Computed values

With harmonic transition-state theory on RPBE//rev-vdW-DF2, we obtain for the reaction SiH3Cl* → SiH3* + Cl* on Si-terminated PtSi(011) (axes b < a < c) precovered with 3.8 CH3 per nm² (slab cell with a surface area of 1.58 nm²) (remark: the reactant is unbound in this method, so this means little) a log10(k$_{f}$/s⁻¹) at 200 °C of 3.0, a log10(k$_{f}$/s⁻¹) at 300 °C of 4.5 and a log10(k$_{f}$/s⁻¹) at 400 °C of 5.6.

With rev-vdW-DF2, we obtain for the dissociation step *Hf(NH)Br$_{4}$ → *HfBr$_{4}$ + *NH on the (100) facet of HfN terminated by both Hf and N (remark: this method puts whole depositions too far uphill) a reaction energy with each species adsorbed separately of 0.94 eV.

With ωB97X-D3(BJ), we obtain for the transition state of the gas-phase protolysis CrO2Cl2 + HN(CH3)2 → CrO2(N(CH3)2)Cl + HCl (singlet path) a magnitude of the imaginary vibrational frequency of 482 cm⁻¹ and a Hirshfeld partial charge summed over the first reactant's atoms of -0.28 e.

With rev-vdW-DF2, we obtain for an ordered monolayer of the thiol C10H5F17S (R-SH → RS* + ½ H2, R = 1H,1H,2H,2H-perfluorodecyl) on bare Cu(110) (3.72 molecules per nm², 2 per cell) (remark: not checked against measurements) a work function of the bare surface of 4.73 eV.